Calculated properties

## fluorine incorporated in place of oxygen in an amorphous In-Ga-O network (In-to-Ga ratio of 3 to 1), O site with Ga–O = 1.97 Å and In–O = 2.12, 2.19, 2.32 Å before defect formation, EF = E_CBM, chemical potentials from ½F2 and ½O2
DD-PBE0 results
remark: a learned potential made the glass; not checked against measurements; one site in one model
formation energy of the defect in the +1 charge state: -1.29 eV
formation energy of the defect in the -1 charge state: 0.52 eV

## fluorine incorporated in place of oxygen in an amorphous Ga-Zn-O network (Ga-to-Zn ratio of 2 to 1), O site with bond lengths of 1.85, 2.03 Å (O–Ga) and 2.12, 2.15 Å (O–Zn) before defect formation, εF at the CBM, μ = ½E(F2) and ½E(O2)
r²SCAN results
remark: a learned potential made the glass; not checked against measurements; one site in one model
formation energy of the defect in the +1 charge state: -0.74 eV